First-principles data

Calculations on palmierite-type V$_{2}$Sr$_{3}$O$_{8}$ (biaxial ε$_{∥}$ = +2%, (10$\bar{1}$0) plane) with r²SCAN yield a hole mass (harmonic mean over directions) of 2.023 m_e, an energy relative to the unstrained cell of 5.502 meV/atom and a mean in-plane stress, positive in tension of 3.151 GPa.
Calculations on monoclinic C$_{5}$H$_{4}$O$_{3}$ [P2$_{1}$/c, No. 14] (under 8 GPa pressure) with r2SCAN+D4 yield a hole mass (harmonic mean over directions) of 2.811 m_e.